Computed values

Task: estimate the r2SCAN result for YScTi₄Co₂ (space group P1̄, triclinic) (superlattice with 2/2 periodicity).
Answer: electronic density of states near the Fermi level (within about 0.4 eV) 1.190 states/eV per atom

Task: estimate the WC result for Ca₂Cu₂BiSb (space group P4̄m2, tetragonal) (superlattice with 1/1 periodicity).
Answer: electronic density of states near the Fermi level (within about 0.4 eV) 0.088 states/eV per atom

Task: estimate the r2SCAN result for V₂Co₃Rh₃ (space group R3̄m, rhombohedral) (superlattice with 1/1 periodicity).
Answer: electronic density of states near the Fermi level (within about 0.4 eV) 0.797 states/eV per atom

Task: estimate the r2SCAN+D3(BJ)-ATM result for LuLa3O (space group Pm-3m).
Answer: electronic density of states near the Fermi level (within about 0.4 eV) 0.858 states/eV per atom

Task: estimate the MS1 result for FeCoZnSi (space group P4/mmm, tetragonal) (superlattice with 1/1 periodicity).
Answer: electronic density of states near the Fermi level (within about 0.4 eV) 0.510 states/eV per atom

Task: estimate the AM05 result for VRu2Zn (space group Fm-3m).
Answer: electronic density of states near the Fermi level (within about 0.4 eV) 0.828 states/eV per atom

Q: What does LAK give for Nb₂Cu (space group I4/mcm, tetragonal)?
A: The electronic density of states near the Fermi level (within about 0.4 eV) is 0.875 states/eV per atom.

Q: What does PBEsol give for NbPtSi (space group Pnma, orthorhombic)?
A: The electronic density of states near the Fermi level (within about 0.4 eV) is 0.581 states/eV per atom.